Calculated properties

At the RPBE//rev-vdW-DF2 level, the elementary step TiF2(ads) + H(ads) → TiF(ads) + HF(ads) on C54-TiSi2(131) (Si/Ti termination, axes a < b < c) (remark: this method puts whole depositions too far uphill) shows a ΔrE for separately adsorbed species of 2.22 eV.

At the DFT-HSE06 level, V_P near the interface of pseudomorphic In0.5Ga0.5As on InP(001) (8.2 Å deep in InP, measured from interface 1, 4-fold coordinated by In) (remark: one site in one model; this method missed its lab check) shows a U_eff = E(q+1) + E(q−1) − 2E(q) at q = 0 of -0.19 eV.

At the rev-vdW-DF2 level, cleavage of hydrogen from surface-bound SiH2I2, with SiHI2 and H both staying adsorbed, on NbSi2(10-12) terminated by silicon (remark: this method missed its lab check; an adsorbate has partly split; the barrier may be far too high, as the top wasn't joined to the reactant; it probably has a faster way to split; no saddle, as the path falls straight to the products; further bonds break past the saddle) shows an activation energy along the proposed path, from the adsorbed reactant of 0.44 eV.

According to r²SCAN+rVV10, the etch step *InF3 + *O + HF(g) + H2O(g) → *InF3-F + *O-H + H2O(g) (HF splitting its H-F bond over InF3 and O, with H2O as the proton's relay) on fluorinated bixbyite In2O3(111), with 10.1 F per nm² (at a site with one In that starts bonded to O at 2.09, O at 2.17, O at 2.29, F at 2.11, F at 2.16 and F at 2.24 Å, 1.78 nm² cell) (remark: not checked against measurements; a surface atom is also pulled from its site; the surface has many forms, and lower ones may exist) has a ΔE (separated reactants → separated products) of -0.32 eV, a final-state energy relative to the separated reactants (products still adsorbed) of -1.41 eV and a desorption energy of the gas-phase product of 1.09 eV.